{"formula": "MoNiRu2", "sg": "P4/mmm", "xc": "r2SCAN meta-GGA", "formation enthalpy [eV per atom]": 0.00}
{"formula": "Y6MgPd2", "sg": "Immm", "xc": "r2SCAN meta-GGA", "formation enthalpy [eV per atom]": -0.44}
{"formula": "Ga5Bi", "sg": "Cmmm", "xc": "r2SCAN meta-GGA", "formation enthalpy [eV per atom]": 0.19}
{"formula": "Ni2Rh3Pt8", "sg": "P-1", "xc": "r2SCAN meta-GGA", "formation enthalpy [eV per atom]": -0.04}
{"formula": "Sr2CaUAs4", "sg": "P2/m", "xc": "r²SCAN+rVV10", "formation enthalpy [eV per atom]": -1.22}
{"formula": "Ac4AuO7", "sg": "C2/m", "xc": "r2SCAN meta-GGA", "formation enthalpy [eV per atom]": -3.06}
{"formula": "RuXeF7", "sg": "P2_1/c", "xc": "r²SCAN+rVV10", "formation enthalpy [eV per atom]": -1.54}
{"formula": "potassium selenate", "sg": "Fddd", "xc": "r2SCAN meta-GGA", "formation enthalpy [eV per atom]": -1.54, "expt.": "K2SeO4 (orthorhombic, Pnma): formation enthalpy = -1120 kJ/mol"}